When an H atom (of a hydroxyl; nearest O at 0.985 and 1.75 Å; its O has In at 2.13 Å (which has 5 O), In at 2.17 Å (6 O)) at an O vacancy holding two H (charge 0; as one H on metal and a hydroxyl; the missing O was bonded to 3 In; nearest metals In at 2.0 Å, In at 2.1 Å, In at 2.3 Å, Zn at 3.0 Å and Zn at 3.2 Å) in InGaZnO4 in the amorphous phase is calculated with r2SCAN (remark: such values missed their lab check, which had only other elements; a learned potential made the glass; it may ionize in a larger cell; includes a lasting rearrangement of the glass), the NQCC C_Q for ²H is 0.228 MHz and the electric field gradient asymmetry parameter is 0.03.